DFT results

DFT-PBE run on cobalt nickel silicide Co2NiSi6 (I4/mmm, #139), ε_[110] = +2%, uniaxial finished: average transverse strain = -0.744 %
DFT-PBE run on Pt4CuAl10 intermetallic (I4/mmm, #139), ε_[110] = +1.2%, uniaxial finished: average transverse strain = -0.444 %
DFT-PBEsol run on β-divanadium nitride (P-31m, #162), ε_[11-20] = +0.5%, uniaxial finished: average transverse strain = -0.135 %
DFT-PBE run on GaAlN2 (P3m1), +1% uniaxial strain along [1-100] finished: average transverse strain = -0.231 %
rev-vdW-DF2 run on boron nitride (P-6m2, #187), ε_[11-20] = -3%, uniaxial finished: average transverse strain = 0.292 %
DFT-PBEsol run on chalcopyrite zinc tin diphosphide (I-42d, #122), ε_[001] = -1.5%, uniaxial finished: average transverse strain = 0.515 %
r2SCAN+D3(BJ) run on Ge1 S1 Se3 Sn1 (P3m1, #156), ε_[1-100] = +1%, uniaxial finished: average transverse strain = -0.305 %
DFT-PBEsol run on NbP (I41md), -2% uniaxial strain along [001] finished: average transverse strain = 0.519 %
DFT-PBEsol run on PdNiIn3 intermetallic (P3m1, #156), ε_[0001] = +1.5%, uniaxial finished: average transverse strain = -0.397 %
PBE+D3(BJ) run on Bi1 Sb1 Se1 Te2 (R3m, #160), ε_[0001] = -2.4%, uniaxial finished: average transverse strain = 0.705 %
DFT-PBE run on cadmium mercury zinc selenide Cd5HgZn2Se8 (P3m1, #156), ε_[0001] = -1%, uniaxial finished: average transverse strain = 0.311 %
DFT (LDA) run on indium gallium aluminum nitride In4GaAlN6 (P3m1, #156), ε_[11-20] = +2%, uniaxial finished: average transverse strain = -0.595 %
DFT-PBEsol run on gallium aluminum phosphide GaAlP2 (P3m1, #156), ε_[11-20] = -1%, uniaxial finished: average transverse strain = 0.238 %
DFT-r2SCAN run on Ge5 Si4 Sn1 (I-4, #82), ε_[001] = -0.5%, uniaxial finished: average transverse strain = 0.135 %
DFT-PBEsol run on L10 FeNi, ε_[110] = -1%, uniaxial finished: average transverse strain = 0.381 %
DFT-PBEsol run on strontium platinum oxide Sr4PtO6 (R-3c, #167), ε_[1-100] = -2%, uniaxial finished: average transverse strain = 0.590 %